Computed values

PBE+U gives hexagonal LiEuGa (P6_3mc) a maximum spin magnetic moment on a single atom of 6.780 μ_B.

DFT-PBEsol gives Ru2Co3Ni3 (P-4m2) (remark: doubtful) a maximum spin magnetic moment on a single atom of 1.168 μ_B.

SCAN gives HfVO4 (Pc) a maximum spin magnetic moment on a single atom of 1.009 μ_B.

DFT-r2SCAN gives orthorhombic ScNiBO4 (Pmc2_1) a maximum spin magnetic moment on a single atom of 1.700 μ_B.

PBE+U predicts that rhombohedral Sr3GdRhO6 (R-3c) has a maximum spin magnetic moment on a single atom of 6.840 μ_B.

HSE03 gives monoclinic CaCo2Si4O12 (C2) (remark: doubtful: differences from other cells or methods may come from unequal k-meshes, smearings or other settings) a maximum spin magnetic moment on a single atom of 3.160 μ_B.

PBE+U gives orthorhombic Li2CdMnF7 (Imma) a maximum spin magnetic moment on a single atom of 3.820 μ_B.

MS2 gives rhombohedral MgCd2CoO4 (R3m) (remark: not the ground state) a maximum spin magnetic moment on a single atom of 2.598 μ_B.